Q: What does scalar-relativistic r2SCAN give for an isolated Ge⁰–Hf⁰ atom pair (pair potential normalized to the Coulomb repulsion of the bare nuclei, lowest electronic state obtained) (remark: not checked against measurements)?
A: The screening function (0.35 Å apart) is 0.0847, the screening function (0.4 Å apart) is 0.0654, the screening function (0.45 Å apart) is 0.0515, the screening function (0.5 Å apart) is 0.0411, the screening function (0.6 Å apart) is 0.0263 and the screening function (0.7 Å apart) is 0.0168.

Task: estimate the scalar-relativistic r2SCAN result for an isolated pair of neutral P and Cl atoms (lowest electronic state found, the interaction energy over the bare nuclei's repulsion) (remark: not checked against measurements).
Answer: screening function (1 Å apart) 0.0198, screening function (1.1 Å apart) 0.0137, screening function (1.2 Å apart) 0.00888, screening function (1.3 Å apart) 0.00537, screening function (1.4 Å apart) 0.00286 and screening function (1.5 Å apart) 0.00110

Task: estimate the scalar-relativistic r2SCAN result for a single gas-phase pair of neutral V atoms (pair potential normalized to the Coulomb repulsion of the bare nuclei, lowest electronic state obtained) (remark: not checked against measurements).
Answer: screening function (0.5 Å apart) 0.0656, screening function (0.6 Å apart) 0.0415 and screening function (0.7 Å apart) 0.0257

Q: What does scalar-relativistic r2SCAN give for an isolated C⁰–Sn⁰ atom pair (pair potential normalized to the Coulomb repulsion of the bare nuclei, lowest electronic state obtained) (remark: not checked against measurements)?
A: The screening function (1 Å apart) is 0.0113, the screening function (1.1 Å apart) is 0.00778, the screening function (1.2 Å apart) is 0.00513, the screening function (1.3 Å apart) is 0.00314, the screening function (1.4 Å apart) is 0.00168 and the screening function (1.5 Å apart) is 0.000633.

Task: estimate the scalar-relativistic r2SCAN result for an isolated Ca⁰–Cr⁰ atom pair (pair potential normalized to the Coulomb repulsion of the bare nuclei, lowest electronic state obtained) (remark: not checked against measurements).
Answer: screening function (0.5 Å apart) 0.0678, screening function (0.6 Å apart) 0.0466, screening function (0.7 Å apart) 0.0299, screening function (0.8 Å apart) 0.0199, screening function (0.9 Å apart) 0.0142 and screening function (1 Å apart) 0.0102

Q: What does scalar-relativistic r2SCAN give for an isolated Ba⁰–Bi⁰ atom pair (pair potential normalized to the Coulomb repulsion of the bare nuclei, lowest electronic state obtained) (remark: not checked against measurements)?
A: The screening function (0.4 Å apart) is 0.0576, the screening function (0.45 Å apart) is 0.0457, the screening function (0.5 Å apart) is 0.0370, the screening function (0.6 Å apart) is 0.0246, the screening function (0.7 Å apart) is 0.0168 and the screening function (0.8 Å apart) is 0.0118.

Q: What does scalar-relativistic r2SCAN give for an isolated Ar⁰–Pt⁰ atom pair (pair potential normalized to the Coulomb repulsion of the bare nuclei, lowest electronic state obtained) (remark: not checked against measurements; lacks spin-orbit coupling, which matters here)?
A: The screening function (2.8 Å apart) is -2.13e-06.

Task: estimate the scalar-relativistic r2SCAN result for an isolated pair of neutral C and Ga atoms (lowest electronic state found, the interaction energy over the bare nuclei's repulsion) (remark: not checked against measurements).
Answer: screening function (0.125 Å apart) 0.418, screening function (0.15 Å apart) 0.362, screening function (0.2 Å apart) 0.273, screening function (0.25 Å apart) 0.212, screening function (0.3 Å apart) 0.170 and screening function (0.35 Å apart) 0.139

Q: What does scalar-relativistic r2SCAN give for an isolated Ar⁰–Cu⁰ atom pair (pair potential normalized to the Coulomb repulsion of the bare nuclei, lowest electronic state obtained) (remark: not checked against measurements)?
A: The screening function (1.1 Å apart) is 0.00656, the screening function (1.2 Å apart) is 0.00460, the screening function (1.3 Å apart) is 0.00317, the screening function (1.4 Å apart) is 0.00215, the screening function (1.5 Å apart) is 0.00143 and the screening function (1.6 Å apart) is 0.000942.

Task: estimate the scalar-relativistic r2SCAN result for an isolated Be⁰–Ge⁰ atom pair (pair potential normalized to the Coulomb repulsion of the bare nuclei, lowest electronic state obtained) (remark: not checked against measurements).
Answer: screening function (0.1 Å apart) 0.488, screening function (0.125 Å apart) 0.424, screening function (0.15 Å apart) 0.369, screening function (0.2 Å apart) 0.279, screening function (0.25 Å apart) 0.215 and screening function (0.3 Å apart) 0.171

Task: estimate the scalar-relativistic r2SCAN result for an isolated pair of neutral Rb and Sn atoms (lowest electronic state found, the interaction energy over the bare nuclei's repulsion) (remark: not checked against measurements).
Answer: screening function (0.7 Å apart) 0.0247, screening function (0.8 Å apart) 0.0171, screening function (0.9 Å apart) 0.0119, screening function (1 Å apart) 0.00851, screening function (1.1 Å apart) 0.00623 and screening function (1.2 Å apart) 0.00464

Task: estimate the scalar-relativistic r2SCAN result for an isolated Si⁰–Ti⁰ atom pair (pair potential normalized to the Coulomb repulsion of the bare nuclei, lowest electronic state obtained) (remark: not checked against measurements; r2SCAN's free Ti atom has a configuration that isn't the lowest in CCSD(T)).
Answer: screening function (0.8 Å apart) 0.0317, screening function (0.9 Å apart) 0.0228, screening function (1 Å apart) 0.0158, screening function (1.1 Å apart) 0.0107, screening function (1.2 Å apart) 0.00727 and screening function (1.3 Å apart) 0.00493